PdPtZnTe6 (#149), on the lattice of PdPtNiTe6 by DFT (PBEsol) => density of states within about 0.2 eV of the Fermi level 0.460 states/eV per atom
Fe6GaAl (#123) by r2SCAN meta-GGA => density of states within about 0.2 eV of the Fermi level 0.399 states/eV per atom, spin polarisation near the Fermi level -40.55 %, shear modulus (Hill average) 51.46 GPa, Young's modulus (Hill average) 140.3 GPa, elastic constant C11 181.9 GPa, elastic constant C12 168.4 GPa